DFT results

low-density amorphous InGaZnO4 (5.53 g/cm³), Zn atom (bonded to 4 O; 3.34 Å from the defect) at interstitial H (charge -1; as H on metal; nearest metals In at 1.9 Å, In at 2.0 Å, Zn at 2.2 Å, Ga at 3.2 Å and Zn at 3.3 Å)
functional: r2SCAN
remark: not checked against measurements; a learned potential made the glass; usually not the lowest form at this charge; without the cell's charged background, about 0.2 eV higher per unit of positive charge; with the core hole its sign may differ
initial-state Zn 1s binding-energy shift (relative to its element's mean in the defect-free film): -0.26 eV
initial-state Zn 1s binding-energy shift (relative to the same atom without the defect): -0.05 eV